First-principles data

Task: estimate the r2SCAN+rVV10 result for 1L-MoS<sub>2</sub> after adsorption of 2.9 F/nm² (1.40 nm² cell) (remark: a rebuilt layer, which a real surface needn't reach; its electronic state is in doubt).
Answer: mean net atomic charge (Bader) of added F with 1 Mo neighbors -0.59 e and mean length of the F-Mo bonds formed by added F with Mo coordination number 1 1.857 Å

Q: What does r2SCAN+rVV10 give for rearranged fluorinated wurtzite ZnO(10-10) with surface F, after HF adsorption to a coverage of 0.7 nm⁻² (1.34 nm² cell) (remark: a rebuilt layer, which a real surface needn't reach)?
A: The avg. Bader charge of added F (bonded to 3 Zn, ≥1 of them > 0.6 Å above it) is -0.79 e and the mean bond length d_F–Zn of an added F atom bound to 3 Zn with at least one of them over 0.6 Å higher than itself is 2.109 Å.

Task: estimate the r2SCAN+rVV10 result for Cl-covered Ag(100) at a coverage of 0.8 Cl atoms/nm², starting from the clean surface (1.33 nm² cell).
Answer: mean net atomic charge (Bader) of added Cl with 4 Ag neighbors -0.58 e and mean length of the Cl-Ag bonds formed by added Cl with Ag coordination number 4 2.736 Å

Q: What does r2SCAN+rVV10 give for initially pristine α-Al<sub>2</sub>O<sub>3</sub>(0001) after substitution of 2 Cl for each of 2.9 O atoms per nm² (1.37 nm² cell)?
A: The mean net atomic charge (Bader) of added Cl with 1 Al neighbors is -0.83 e and the mean length of the Cl-Al bonds formed by added Cl with Al coordination number 1 is 2.101 Å.

Q: What does r2SCAN+rVV10 give for H-terminated Si(110) (one H per top Si atom) with 2.4 HF per nm² adsorbed (1.25 nm² cell) (remark: a rebuilt layer, which a real surface needn't reach)?
A: The mean net atomic charge (Bader) of added H with 1 Si neighbors is -0.67 e and the mean length of the H-Si bonds formed by added H with Si coordination number 1 is 1.488 Å.

Q: What does r2SCAN+rVV10 give for Cl-covered W(110) at a coverage of 14.2 Cl atoms/nm², starting from the clean surface (0.85 nm² cell) (remark: a rebuilt layer, which a real surface needn't reach)?
A: The mean net atomic charge (Bader) of added Cl with 3 W neighbors is -0.58 e and the mean length of the Cl-W bonds formed by added Cl with W coordination number 3 is 2.529 Å.

Task: estimate the r2SCAN+rVV10 result for RuAl(110) + 4.0 S/nm² (adsorbed on the bare surface) (1.00 nm² cell) (remark: r2SCAN+rVV10's magnetism here may be an artefact).
Answer: mean Bader charge (added S bonded to 1 Al and 2 Ru) -0.75 e, mean S-Ru bond length (added S bonded to 1 Al and 2 Ru) 2.268 Å and mean S-Al bond length (added S bonded to 1 Al and 2 Ru) 2.420 Å

Task: estimate the r2SCAN+rVV10 result for F-covered Ru(0001) at a coverage of 7.9 F atoms/nm², starting from the clean surface (0.76 nm² cell).
Answer: average Bader charge of added F at an fcc hollow site, bonded to 3 Ru -0.63 e and average bond distance r(F–Ru) at the fcc adsorption site (added F coordinated by 3 Ru) 2.236 Å

Task: estimate the r2SCAN+rVV10 result for initially bare amorphous HfO2, after replacing 0.8 O per nm² by 2 Br each (1.20 nm² cell) (remark: one patch of a glass that a learned potential made).
Answer: mean net atomic charge (Bader) of added Br with 2 Hf neighbors -0.65 e and mean length of the Br-Hf bonds formed by added Br with Hf coordination number 2 2.748 Å

Task: estimate the r2SCAN+rVV10 result for O-covered Cu(110) at a coverage of 11.2 O atoms/nm², starting from the clean surface (0.72 nm² cell) (remark: a rebuilt layer, which a real surface needn't reach; r2SCAN+rVV10's magnetism here may be an artefact).
Answer: mean net atomic charge (Bader) of added O with 4 Cu neighbors -1.07 e and mean length of the O-Cu bonds formed by added O with Cu coordination number 4 1.960 Å

Q: What does r2SCAN+rVV10 give for initially bare m-ZrO<sub>2</sub>(-111) after adsorption of 1.5 HBr/nm² (1.33 nm² cell)?
A: The mean net atomic charge (Bader) of added H with 1 O neighbors is 0.60 e and the mean length of the H-O bonds formed by added H with O coordination number 1 is 0.966 Å.

Task: estimate the r2SCAN+rVV10 result for hydroxylated bixbyite In<sub>2</sub>O<sub>3</sub>(111) (3.4 bridging OH/nm²) after adsorption of 3.4 HF/nm² (1.78 nm² cell) (remark: a rebuilt layer, which a real surface needn't reach).
Answer: mean net atomic charge (Bader) of added H with 1 O neighbors 0.64 e and mean length of the H-O bonds formed by added H with O coordination number 1 0.983 Å